Si0.5Ge0.5(100)-(2×1), with one Cl on each dimer atom, surface Si atom (bonded to Cl and 2 Ge, and to O of the adsorbate; 2.0 Å below the adsorbate-free surface's top heavy atom) beside reacted RuO4 (split into O2Ru (on Ge and Si), O (on Ge and Si) and O (on Si)), coverage 0.82 per nm²
functional: r2SCAN+rVV10
remark: one random arrangement of the alloy; other products may be lower
Si–Cl bond length: 2.03 Å
Si–Ge bond length: 2.37 Å
distance from surface Si to the bonded O atom of the adsorbate: 1.62 Å